{"compound": "amorphous In-Ga-Zn oxide (In:Ga:Zn = 1:3:2)", "system": "Ga atom (bonded to 4 O; 2.47 Å from the defect) at interstitial H (charge +1; as a hydroxyl; nearest metals Ga at 2.5 Å, Zn at 2.6 Å, Zn at 2.6 Å, Zn at 2.7 Å and Zn at 2.7 Å)", "method": "LAK on r2SCAN geometries", "remark": "such values missed their lab check; a learned potential made the glass", "⁷¹Ga NMR quadrupolar coupling parameter C_Q [MHz]": 20.7}
{"compound": "Ir(111)-(2×2) with 0.25 ML of O in fcc sites", "system": "Ru atom (in C5H5Ru; bonded to 5 C, and to O and 3 Ir of the surface) of the adsorbed product of the step RuCp2 → Ru(C5H5)* + C5H5*, coverage 0.98 per nm²", "method": "r2SCAN+rVV10", "remark": "the product may have lower forms", "shortest Ru–C bond [Å]": 2.18, "distance from Ru to its farthest bonded C neighbor [Å]": 2.20, "Ru–O bond length to the surface [Å]": 1.98, "shortest Ru(adsorbate)–Ir(surface) bond length [Å]": 2.59, "maximum bond length r_max(Ru–Ir_surf) [Å]": 2.66, "height above the topmost non-hydrogen atom of the adsorbate-free surface [Å]": 0.9}
{"compound": "cobalt", "space_group": "Fm-3m, no. 225", "system": "free-standing (100) slab, 1.21 nm thick,, 7 atomic layers", "method": "r2SCAN on rescaled PBEsol geometries", "remark": "this method missed its lab check on elements' work functions", "work function [eV]": 4.34}
{"compound": "indium zinc oxide (amorphous, 1 In per 2 Zn)", "system": "O atom (bonded to 2 In and 2 Zn; 3.52 Å from the defect) at interstitial H (charge -1; as H on metal; nearest metals Zn at 1.7 Å, Zn at 1.8 Å, In at 2.1 Å, Zn at 3.1 Å and Zn at 3.7 Å)", "method": "HSE06 on r2SCAN geometries", "remark": "such values missed their lab check; a learned potential made the glass; usually not the lowest form at this charge", "electric quadrupole coupling constant C_Q of the O-17 nucleus [MHz]": -2.79}
{"compound": "MgO", "space_group": "Fm-3m", "system": "(311) surface, 16.4 Å slab, relaxed in the 1×1 cell, cut between atomic planes 0.63 Å apart, with O outermost on one side and Mg on the other, on the side cut with Mg outermost, for the O atom 0.66 Å below the outermost atom", "method": "r2SCAN meta-GGA", "remark": "may depend on the slab's thickness", "atomic displacement along the outward surface normal from the bulk-truncated position [Å]": -0.01, "magnitude of the lateral shift from the unrelaxed bulk position [Å]": 0.04, "Bader charge [e]": -1.80, "d_min(O-Mg) [Å]": 1.995, "atomic moment μ_at [μ_B]": 0.00}
{"compound": "clean RuAl(110)", "system": "O atom (in C2H5O; bonded to C, and to Al and Ru of the surface) of reacted Si(OEt)4 (split into C6H15O3Si (on Al and Ru) and C2H5O (on Al and Ru)), coverage 1.00 per nm²", "method": "RPBE ΔSCF on r2SCAN+rVV10 geometries", "remark": "its lab check passed, but had no case like this; other products may be lower", "O 1s core-level binding energy relative to E_F (calibrated against one experimental peak) [eV]": 531.15}
{"compound": "SnO₂(110) (rutile, fluorinated, F coverage 9.3 nm⁻²)", "system": "reaction SnH* + 3 F* → Sn vacancy + SnHF3(g) at a top Sn atom (originally bonded to 5 O and 1 F), 1.29 nm² cell", "method": "HSE06-D3(BJ)//r2SCAN+rVV10", "remark": "not checked against measurements; a state may be metastable; sensitive to the slab's thickness", "desorption energy of the volatile etch product [eV]": 5.44}
{"compound": "C14 Laves phase Na₂Ba", "system": "r2SCAN structure", "method": "LAK", "remark": "a lower, magnetic state may exist", "Fermi velocity averaged over the Fermi surface [×10⁵ m/s]": 4.00}